Within r²SCAN with HSE06 band edges, O substituting for P (OP) in MgP2 (space group P43212, no. 96) (Wyckoff site 8b, x = 0.2, y = 0.72, z = 0.44) is found to have a zero-phonon line energy E_ZPL for capture of an electron by the defect with charge +1 of 1.11 eV, a relaxation energy for electron capture in charge state +1 of 0.84 eV, an average phonon energy for electron capture in charge state +1 of 19 meV, a lower-bound Huang-Rhys factor for capture of an electron by the defect with charge +1 of 44.3 and a classical barrier height Eb for radiationless electron capture at defect charge +1 of 0.02 eV.